[PBE+D3(BJ)] In4Se3S [P3m1]: calculated band gap = 0.5 eV
[PBEsol] BiSb₃Te₆, 2D sheet, biaxial strain ε∥ = +0.5%: strain-induced change in total energy = 0.240 meV atom⁻¹, mean normal membrane stress (tension positive) = 0.376 N/m
[MACE-MPA-0 (machine-learned potential)] intermetallic Fe₅Ni [P6̄m2] (remark: not the ground state): arithmetic mean of the Voigt and Reuss shear moduli = 41.05 GPa, Hill-averaged Young's modulus = 98.03 GPa, c11 = 147.5 GPa, c12 = 71.20 GPa, c13 = -16.53 GPa, c33 = 129.8 GPa
[PBE] germanium disulphide, 2D sheet, biaxial strain ε∥ = -0.8%: lowest zone-center optical phonon frequency (negative if imaginary) = 123.2 cm^-1
[PBEsol] Hf2Zr3VN6 [C2]: E_f = -1.8 eV atom⁻¹
[r2SCAN] Ge11Sn [P3m1]: E_f = 0.0 eV atom⁻¹
[MACE-MPA-0 (machine-learned potential)] intermetallic RhAl₂ [P4/mmm]: c44 = 58.64 GPa
[PBE] Mg₂Ni₃P (magnesium nickel phosphide) [R3̄m], ε_[0001] = +1.5%, uniaxial: average transverse strain = -0.378 %